DFT results

1. Nb2CO2 (R-3m, rhombohedral): r2SCAN+rVV10 V/N 11.9 Å³/atom
2. Sr2CdP2 (Cmc21): r2SCAN enthalpy of formation -1.10 eV atom⁻¹
3. BeAlBO4 (Pc): HSE06 magnetization M 0.00 μ_B/atom
4. cubic barium zirconium oxide (Pm-3m, cubic): r2SCAN enthalpy of formation -3.60 eV atom⁻¹ [expt.: formation enthalpy = -423.2 kcal/mol (298 K)]